DFT results

an O vacancy with added 2 H near the interface of amorphous Al2O3 on amorphous InGaZn4O7, 5.2 Å into the amorphous Al2O3 from interface 1
functional: HISS
remark: one site in one model; the passivant doesn't stay bonded at the defect; includes a wider rearrangement of the stack; an unsure charge correction; the same calculation in HSE06 missed its lab check
thermodynamic transition level ε(+4/+2) relative to the valence band maximum of amorphous InGaZn₄O₇: 3.02 eV

gaseous AlCl3(OH2), name: aquatrichloroaluminium
functional: CCSD(T)//ωB97X-D3(BJ)
remark: not checked against measurements
ionization energy without geometry relaxation: 11.38 eV
IE_ad: 10.53 eV
VEA: 0.33 eV
adiabatic electron affinity EA_ad (anion fragments into a weakly bound complex): 0.88 eV
anion VDE (anion is a weakly bound complex of fragments): 6.73 eV

an isolated pair of neutral Cr and I atoms, lowest electronic state found, relative to the separate atoms
functional: scalar-relativistic Hartree-Fock
remark: not checked against measurements
E_int at R = 1.3 Å: 54.04 eV
E_int at R = 1.4 Å: 36.67 eV
E_int at R = 1.5 Å: 24.90 eV
E_int at R = 1.6 Å: 16.67 eV
E_int at R = 1.8 Å: 6.723 eV
E_int at R = 2 Å: 1.780 eV

a-In–Ga–Zn–O with cation ratio In:Ga:Zn = 5:1:6, O atom (neighbours Zn at 1.98 Å (which has 4 O), Zn at 1.98 Å (4 O), Zn at 2.04 Å (4 O), In at 2.09 Å (5 O); 3.14 Å from the defect) at an O vacancy holding one H (charge +1; as H on metal; the missing O was bonded to 1 In, 1 Ga and 1 Zn; nearest metals Zn at 1.8 Å, Ga at 2.0 Å, In at 2.7 Å, Zn at 3.3 Å and Zn at 3.4 Å)
functional: DFT-r2SCAN
remark: such values missed their lab check; a learned potential made the glass
¹⁷O C_Q: 2.25 MHz
quadrupolar asymmetry parameter ηQ: 0.65

near-interface Si dangling-bond defect (two Ge neighbors, one Si neighbor) in HfO₂/SiO₂/strained Si₀.₇₅Ge₀.₂₅(001) (lattice-matched in plane to Si), 0.6 Å into the Si0.75Ge0.25 from interface 4, the lower (001) face of Si0.75Ge0.25 against SiO2, total charge 0, reaction: Si-H + HF → Si-F + H2
functional: r²SCAN + harmonic transition-state theory
remark: one path at one site in one model; the products have a lower arrangement; only H's modes are counted; no tunnelling; not checked against measurements
H/D KIE for the reverse step at 125 °C: 1.8
H/D KIE for the reverse step at 400 °C: 1.8

an isolated pair of neutral Tc and Ru atoms, lowest electronic state found, spin-unrestricted
functional: scalar-relativistic r²SCAN
expectation value of S² at a separation of 0.7 Å: 8.75
expectation value of S² at a separation of 0.8 Å: 3.80
expectation value of S² at a separation of 0.9 Å: 3.79
expectation value of S² at a separation of 1 Å: 3.77
expectation value of S² at a separation of 1.1 Å: 3.76
expectation value of S² at a separation of 1.2 Å: 3.76

*C₂H₄ + *O → *CH₂CH + *OH on Mo(321)
functional: rev-vdW-DF2
remark: not checked against measurements
energy change of the surface reaction, each species adsorbed on its own: 0.30 eV

HfO2 [Pca21], interstitial H, charge 0, spin 1/2, about C1 symmetry, nucleus: O with 4 Hf at 2.11 to 2.27 Å, 2.62 Å from the atom with the most spin
functional: DD-PBE0 on HSE06 geometries
remark: this charge is never the stable one; the electron may be partly the host's own
¹⁷O hyperfine coupling (Axx + Ayy + Azz)/3: -22.5 MHz
¹⁷O dipolar hyperfine coupling T (A∥ = a_iso + 2T): -8.54 MHz
atomic spin population (Voronoi partitioning): 0.072 electrons

a-In-Ga-O (cation ratio In:Ga = 1:2), O atom (bonded to 3 Ga; 3.22 Å from the defect) at an O vacancy holding two H (charge +2; as one H on metal and a hydroxyl; the missing O was bonded to 4 Ga; nearest metals Ga at 1.8 Å, Ga at 2.0 Å, Ga at 2.2 Å, Ga at 2.2 Å and Ga at 3.3 Å)
functional: DFT-r2SCAN
remark: such values missed their lab check; a learned potential made the glass
¹⁷O C_Q: 4.89 MHz
quadrupolar asymmetry parameter ηQ: 0.36

BN [F-43m], interstitial H, charge +1
functional: DFT-r2SCAN
remark: rough, as an atom is too loosely held to be harmonic
smallest eigenvalue of the on-site force-constant matrix of H: 1.9 eV/Å²
on-site force constant of H along the intermediate principal axis: 6.5 eV/Å²
on-site IFC of H (stiffest axis): 44.2 eV/Å²

bixbyite indium oxide [Ia3̄], W-for-In substitution, In(C2) site, q = +3, without phonon-carrier scattering, n_def = 1e20 cm⁻³
functional: PBEsol (partly with r²SCAN force constants) + T-matrix and Boltzmann transport
remark: the same calculation in r2SCAN missed its lab check on dopants that give free carriers; the defect's scattering is probably a little low
average inverse relaxation time for phonon-defect scattering at 0.5 THz (force-constant change ΔK only): 0.087 ns⁻¹
average inverse relaxation time for phonon-defect scattering at 1 THz (force-constant change ΔK only): 1.3 ns⁻¹
average inverse relaxation time for phonon-defect scattering at 1.5 THz (force-constant change ΔK only): 6.2 ns⁻¹
average inverse relaxation time for phonon-defect scattering at 2 THz (force-constant change ΔK only): 24 ns⁻¹
average inverse relaxation time for phonon-defect scattering at 3 THz (force-constant change ΔK only): 110 ns⁻¹
average inverse relaxation time for phonon-defect scattering at 4 THz (force-constant change ΔK only): 110 ns⁻¹

amorphous SiO2 with 4.1 OH per nm², Mo(C6H6)2 adsorbed on a full inhibitor layer of (dimethylamino)trimethylsilane (bound by SiMe3(NMe2) + H* → SiC3H9* + C2H7N; 2.8 per nm²), 1.45 nm² cell, gas at 10 Pa
functional: transition-state theory on rev-vdW-DF2//r²SCAN+rVV10
remark: not checked against measurements; a structure isn't fully relaxed; one patch of a glass that a learned potential made; the slab has a lower form; with estimated vibrations
lg θeq for molecular adsorption at 250 °C, with no reactions considered: -8.4

Si(100)-(2×1) with one OH and one H coadsorbed on each dimer in a non-alternating arrangement along the row, O atom (in CH4O2S, which has no bond to the surface; bonded to S) of reacted MeSO3H (split into CH4O2S (with no bond to the surface) and O (on Si)), 0.85 nm⁻² coverage
functional: PBEsol ΔSCF on r²SCAN+rVV10 geometries
remark: its lab check passed, but had no case like this; other products may be lower
O 1s BE (vs. E_vac of the adsorbate-free surface, one-point calibration to experiment): 535.44 eV

outward diffusion of O at the Al/Sc-terminated Al3Sc(111) surface, the most weakly bound atom of an adsorbed layer of 4.6 O atoms/nm² (4 per cell), with the others left on the surface, from its most stable site up to 2.15 Å deep to that on the surface
functional: RPBE on rescaled rev-vdW-DF2 geometries
remark: not checked against measurements
overall barrier height excluding zero-point energy: 0.06 eV

amorphous Si₂N₂O with one added La atom, charge: +1, configurational average over supercells
functional: DFT-r2SCAN
remark: a learned potential made the glass
Bader charge of La at the transition state of migration: 1.90 e
total spin moment at the transition state (TS) of the hop: 0 Bohr magnetons
distance between La and the closest neighboring atom in the activated state of migration: 2.23 Å
host strain energy at the saddle point of the hop: 8.39 eV

interstitial H atom near the interface of a SiO₂ layer on Si(110), 7.7 Å on the Si side of interface 1, coordinated by 2 Si at charge +1 and by 1 Si at charge -1
functional: DFT-r2SCAN
remark: one site in one model; the same calculation in HSE06 missed its lab check
Hubbard U of the defect level, U_eff, with q = 0 as the middle charge state: -0.18 eV